DFT results

Q: What does r2SCAN give for NaRh3GeO8 in R-3m?
A: The bulk modulus B0 is 56 GPa.